First-principles data

Q: What does rev-vdW-DF2 give for CH<sub>3</sub>CH<sub>2</sub>OH* → CH<sub>3</sub>CH<sub>2</sub>O* + H* on Ru(0001) at a MeCp precoverage of 1.9 nm⁻² (1.59 nm² cell) (remark: this method missed its lab check on clean surfaces' barriers; the clean surface's cell may differ in width)?
A: The coverage-induced shift of the transition-state energy from its clean-surface value, both relative to the gas phase is -0.10 eV.

Task: estimate the rev-vdW-DF2 result for the reaction CoCp(CO)2(g) + 1/6 (CH3)2NNH2(g) → Co(s) + CpH(g) + 1/3 HCN(g) + 2 CO(g) (remark: this method missed its lab check, putting depositions too far uphill).
Answer: ΔE<sub>el</sub> for the reaction 2.26 eV, reaction free energy at 200 °C with each gas at 1 bar 0.54 eV, reaction free energy at 300 °C with each gas at 1 bar 0.21 eV and reaction free energy at 400 °C with each gas at 1 bar -0.10 eV